Compound	Symmetry	Case	Theory	Remark	Result
a-InGaZnO4 terminated by OH at an areal density of 6.9 nm⁻²	-	band of the Ga-O stretch of OH bonded to Ga (the higher in wavenumber of 2 such; one mode per cell), slab model with a cell area of 1.2 nm²	r2SCAN+rVV10	such values missed their lab check in r2SCAN+rVV10; one small patch, and a learned potential made the glass	harmonic normal-mode frequency 682 cm-1; harmonic frequency of the deuterated isotopologue (D replacing H) 668 cm-1
c-CCH(O)CHCHCHCH/Ir(211)	-	-	rev-vdW-DF2	-	Bader net charge Q_ads -0.78 e; work-function difference between the surface with and without the adsorbate, one adsorbate per 1.09 nm² -0.64 eV; ω_max of the adsorbate (harmonic) 3008 cm-1
antipolar Pbca polymorph of HfO2 co-substituted with yttrium (6.25% of metal sites) and silicon (3.12% of metal sites) and compensated by oxygen vacancies (1.56% of oxygen sites)	-	stress-free, Hf29Y2SiO63 SQS supercell, one configuration	DFT-PBEsol	not checked against measurements	minimum pseudocubic lattice parameter 5.009 Å; middle pseudocubic lattice parameter 5.062 Å; longest pseudocubic lattice constant 5.213 Å
Si(001)-(2×1) surface terminated with hydrogen except at the reaction site	-	band of the bend of H bonded to two Si (mixed with the bend of SiH bonded to two Si; the higher in wavenumber of 2 such; one mode per cell) at the reacting site after the step Cl* + H* → HCl(g) (with both atoms from the first of two neighbouring top atoms that aren't dimerised (SiH-Cl and SiH-H); each site atom also has an outer H), slab model with a cell area of 2.4 nm²	r2SCAN+rVV10	not checked against measurements; this method's intensities are noisy on Si and Ge, and weak ones by twofold or more; the product may have lower forms	IIR per cell (E ⊥ surface) 1.3 km/mol
pristine W(110) surface	-	reaction MoOCl4 → MoOCl3* + Cl* (dissociative adsorption), 1.13 nm² simulation cell	r2SCAN+rVV10	not checked against measurements	reaction energy ΔE, separated reactants → product -6.92 eV
Mo(110), with half a layer of O in threefold hollows (2×1)	-	Si atom (bonded to 4 H) of intact adsorbed SiH4, coverage 0.89 per nm²	RPBE ΔSCF on r2SCAN+rVV10 geometries	its lab check passed, but had no case like this; at best metastable, as a reacted form is lower	binding energy Eb of the silicon 2p3/2 level with respect to the Fermi energy after calibration to one experimental line 100.45 eV
cubic aluminum antimonide	-	S-on-Sb substitution (SSb)	DD-RSH-CAM	spin-orbit coupling matters here, and is left out; not converged with the cell's size; a charge may not be stable; this method missed its lab check	(0/-) thermodynamic transition level above the valence band edge 1.77 eV; (0/-) thermodynamic transition level below the conduction band edge 0.02 eV
one Sr atom on free-standing monolayer 1H-TaS2 with one Ta vacancy	-	at its deepest site	rev-vdW-DF2	-	distance from the sheet's mid-plane 3.23 Å; QTAIM charge of Sr 1.50 e; Sr magnetic moment (Hirshfeld) 0.00 Bohr magnetons; net spin magnetization 0 Bohr magnetons; minimum Sr–S separation 2.72 Å
gas-phase ion-pair formation e⁻ + ZnMe(SH) → Zn(SH)⁻ + CH3⁺ + e⁻	-	-	B2GP-PLYP-D3(BJ)//ωB97X-D3(BJ)	not checked against measurements	0 K thermochemical threshold energy 11.12 eV
adsorbate layer of CH3C on Al3Ta(110) with Al termination	-	periodic surface cell of 1.4 square nanometres	rev-vdW-DF2	not checked against measurements; the surface itself rearranges	ΔEf per adsorbate at 7.2 nm^-2 vs. CH4(g) and H2(g), mean 2.33 eV; ΔEf per adsorbate at 12.9 nm^-2 vs. CH4(g) and H2(g), mean 3.25 eV
Ir4 adsorbed on single-layer 1T-PtSe2	-	most stable cluster geometry obtained, surface reaction not included	DFT-PBEsol	the same calculation in r2SCAN+rVV10 missed its lab check; a much lower form may have been missed; rests on an intact structure that is metastable against reacting with the surface	per-atom dissociation energy of the supported cluster into isolated adatoms 1.79 eV; energy required to detach a single atom from the cluster onto the bare surface as an isolated adatom 3.24 eV; energy per atom above the bulk-metal reference 2.83 eV; energy released per atom on forming the adsorbed cluster from free gas-phase atoms (positive if exothermic) 5.55 eV; energy required to break up into separate 2- and 2-atom clusters on the surface 4.24 eV
a-InZnO (In:Zn = 1:3)	-	O atom (bonded to 1 In and 2 Zn; 1.83 Å from the defect) at interstitial H (charge +1; as a hydroxyl; nearest metals Zn at 2.3 Å, In at 2.7 Å, Zn at 2.7 Å, Zn at 2.8 Å and In at 2.8 Å)	HSE06 on r2SCAN geometries	such values missed their lab check; a learned potential made the glass	¹⁷O quadrupolar coupling constant C_Q 3.92 MHz
homogeneous gas-phase protolytic reaction between HfI4 and N2H4 producing Hf(NH2NH)I3 and HI	-	-	ωB97X-D3(BJ)	-	molar reaction entropy ΔrS at T = 298 K and p = 1 bar 0.7 J/(mol K); ΔZPE_rxn -13.2 kJ/mol
interstitial molecular O2 in amorphous In-Ga-Zn-O with In:Ga:Zn of 1:1:4	-	at a site beside a void where it rests at charge 0 as a triplet O2 molecule, with O bonded to Zn at 2.41 Å, and O bonded to Zn at 2.22 Å	DD-PBE0	a learned potential made the glass; not checked against measurements, and a related check on crystals missed; one site in one model	effective electron–electron correlation energy U 1.05 eV
an extra Cs atom in amorphous InGaZnO4	-	charge +1, Fermi level at mid-gap, mean over cells' lowest sites	HSE06 on r2SCAN geometries	not checked against measurements; a learned potential made the glass	dissolution energy with respect to a free Cs atom -1.72 eV
In-Ga-Zn oxide (amorphous, 5:1:6 metal atomic ratio)	-	O atom (bonded to 4 In and 1 Zn at 2.05 to 2.63 Å), undefected host, quenched structure no. 3	HSE06 on r2SCAN geometries	such values missed their lab check; a learned potential made the glass	¹⁷O quadrupolar coupling constant C_Q 1.21 MHz
amorphous SiOCN network in which 11% of the atoms are hydrogen (simulation cell Si40O40N18C10H14)	-	one Kr atom, at the minimum-energy site of one simulation cell, centre 2.87 Å from the closest atom of the guest-free glass, closest contact Kr···H = 2.88 Å	PBE0-D3(BJ) on r2SCAN+rVV10 geometries	not checked against measurements; the glass is a bond-switching model	solution energy (relative to the free gas, negative if bound) -0.36 eV
La,Ge-codoped polar orthorhombic (Pca2_1) HfO2 with La on 12.5% and Ge on 6.25% of the cation sites and compensating vacancies on 3.12% of the O sites	-	stress-free, Hf26La4Ge2O62 SQS supercell, one configuration	DFT-PBEsol	not checked against measurements; the polar phase is strongly distorted	lattice parameter a 5.298 Å; cell length b 5.113 Å; c-axis lattice parameter 5.094 Å
In-Ga-Zn oxide (amorphous, 2:3:1 metal atomic ratio)	-	19 O atoms (those within 4 Å of the defect) at an O vacancy holding two H (charge 0; as two H on metals; the missing O was bonded to 2 In, 1 Ga and 1 Zn; nearest metals In at 1.8 Å, Ga at 2.1 Å, Zn at 2.4 Å, In at 2.4 Å and In at 3.4 Å)	DFT-r2SCAN	not checked against measurements; a learned potential made the glass	mean O 1s binding energy shift in the initial-state approximation, relative to the same atoms without the defect 0.00 eV
reaction 6 Al(CH3CH(CH2)CH3)3(g) + 1/2 [ScCl3]2(g) → Al3Sc(s) + 3 Al(CH3CH(CH2)CH3)2Cl(g) + 12 CH3C(CH2)CH3(g) + 6 H2(g)	-	-	r2SCAN+rVV10//rev-vdW-DF2	this method missed its lab check, putting depositions too far uphill	ZPE-uncorrected reaction energy (electronic energies only) 9.29 eV; ΔG at 200 °C with each gas at 1 bar -2.63 eV; ΔG at 300 °C with each gas at 1 bar -4.75 eV; ΔG at 400 °C with each gas at 1 bar -6.88 eV
Si0.5Ge0.5(100)-(2×1):H (one H per dimer atom)	-	etch step (*Ge)(*GeH)(*Si)Si(OH) + H2O(g) + H2O(g) → (*Ge)(*GeH)Si(OH)2 + *SiH + H2O(g) (H2O breaking the Si-Si back bond, with a second H2O as the proton's relay), attack on the 2.36 Å bond of Si, initial distances to O, Si, Ge and Ge of 1.66, 2.36, 2.41 and 2.47 Å respectively, 1.22 nm² slab cell	HSE06-D3(BJ)//r2SCAN+rVV10	its k-points omit Γ, so the gap may be too wide; one random arrangement of the alloy	theoretical Eg of the thin slab before reaction, surface states included 2.02 eV; highest occupied orbital energy of the initial slab on the absolute vacuum scale -5.14 eV; E_LUMO (slab, before reaction, vs. vacuum) -3.12 eV; theoretical band gap of the thin slab at the transition state, including surface states 1.85 eV; theoretical HOMO–LUMO gap of the thin slab after the step (including surface states, any gaseous product removed) 2.15 eV; top of the slab's occupied states relative to vacuum at the end of the step, with any evolved gas removed -5.18 eV
arsenic triselenide	C2/m, No. 12	H interstitial (H_i)	DD-RSH-CAM	a lower state may be missing; this method missed its lab check	most positive stable charge state 1 e; lowest thermodynamically stable charge state -1 e
monoclinic HfO2	P21/c	Mn on Hf's site, net spin 3 μB at charge 0 and 4 μB at charge -1	DFT-r2SCAN	-	total mass-weighted distortion ΔQ (0/-1) 2.41 amu^½ Å; maximum ionic displacement between the 0 and -1 charge states 0.22 Å
the aqueous oxidation of the Ge-Si bond of GeH2(SiH3)-SiH3 (a cluster model of SiGe) by H2O2	-	3 further explicit waters, etchant at 1 mol/L, multistep oxidation	ωB97M-V/SMD//B3LYP-D4	this method missed its lab check	ΔEel(separated reactants → reactant complex) -20.1 kJ/mol; electronic energy ΔE of transition state 1 (2 hydrogen transfers and Si–O bond formation) referenced to the free reactants 51.7 kJ/mol; electronic energy of the intermediate relative to the separated reactants (with the bond whole) 50.4 kJ/mol; electronic energy of the second transition state relative to the separated reactants (Ge-O forms, Ge-Si breaks, O-O breaks and 2 H transfers) 80.0 kJ/mol; electronic energy of the product complex relative to the isolated reactants -450.9 kJ/mol
gaseous C2Cl4	-	name: tetrachloroethylene	CCSD(T)//ωB97X-D3(BJ)	not checked against measurements	anion vertical detachment energy 2.71 eV
BH2Cl adsorbed on Co(0001)	-	-	r2SCAN+rVV10//rev-vdW-DF2	the same calculation in rev-vdW-DF2 missed its lab check on binding energies	adsorption free energy in the harmonic approximation at 200 °C and 10 Pa -0.94 eV; adsorption free energy in the harmonic approximation at 300 °C and 10 Pa -0.68 eV; adsorption free energy in the harmonic approximation at 400 °C and 10 Pa -0.43 eV
(101) face of alpha-cristobalite SiO2 carrying 4.9 hydroxyls per square nanometre as single silanols	-	Ga atom (bonded to 3 N, and to O of the surface) of intact adsorbed Ga(NMe2)3, surface concentration Γ = 0.61 nm⁻²	r2SCAN on r2SCAN+rVV10 geometries	at best metastable, as a reacted form is lower	ground-state partial charge on Ga from Bader analysis 1.68 e; Ga Bader charge (core-hole state, incl. hole charge) 1.99 e; change in adsorbate Bader electron population from the ground state to the core-hole state (overestimates electron transfer) 0.14
O-covered TiN(111) (1 ML O in the sites the next N layer would occupy), 1/3 of the O carrying H	-	reaction O-H* + HfCl4 → O-HfCl3* + HCl at a full inhibitor layer of trimethoxy(propyl)silane (bound by Si(nPr)(OMe)3 + H* → SiC5H13O2* + CH4O; 1.8 per nm²), 1.62 nm² periodic slab model	optB88-vdW//r2SCAN+rVV10	not checked against measurements; an unconfirmed saddle	saddle-point energy relative to the isolated reactants 0.10 eV; reaction barrier from the adsorbed state 0.87 eV; change in transition-state energy due to the inhibitor (inhibited − uninhibited, most favorable site on each) 1.17 eV
C2H2 on unpassivated NiAl(110)	-	1.08 intact molecules per nm²	r2SCAN+rVV10	-	adsorption-induced deformation energy of the surface 0.48 eV; molecular deformation energy on adsorption 3.30 eV; interaction energy of the deformed adsorbate and surface -6.18 eV; nonlocal correlation contribution to the adsorption energy (dispersion) -0.22 eV; change in zero-point energy upon adsorption 0.08 eV; ω_max of the adsorbate (harmonic) 3043 cm-1
amorphous In-Zn oxide (In:Zn = 1:2)	-	O atom (neighbours Zn at 1.94 Å (which has 5 O), In at 2.06 Å (5 O), In at 2.17 Å (4 O), Zn at 2.29 Å (5 O); 3.17 Å from the defect) at an O vacancy (charge +1; the missing O was bonded to 2 In and 2 Zn; nearest metals In at 1.7 Å, Zn at 2.2 Å, Zn at 2.5 Å, In at 2.6 Å and Zn at 2.9 Å)	LAK on r2SCAN geometries	a learned potential made the glass; it may ionize in a larger cell; this form is never the stable one in HSE06	local s spin magnetization inside the PAW sphere 0.005 electrons; p-projected spin density integrated over the atomic PAW sphere 0.081 electrons
gas-phase dissociative ionization e⁻ + MoOCl(OMe) → MoO(OMe)⁺ + Cl + 2 e⁻	-	-	ωB97M-V//ωB97X-D3(BJ)	not checked against measurements	0 K thermochemical threshold energy 11.96 eV
Pb2ZrTiO6	R3m	H on O's site, on the 9b site with 1 Ti + 1 Zr neighbours at a mean 2.05 Å	DD-RSH-CAM	-	nearest-neighbour distance dNN of H (neighbour: Ti), charge +1 2.18 Å; magnitude of the H displacement from its lattice site for defect charge +1 0.09 Å; nearest-neighbour distance dNN of H (neighbour: Ti), charge 0 2.08 Å; magnitude of the H displacement from its lattice site for defect charge 0 0.07 Å; nearest-neighbour distance dNN of H (neighbour: Ti), charge -1 2.07 Å; magnitude of the H displacement from its lattice site for defect charge -1 0.57 Å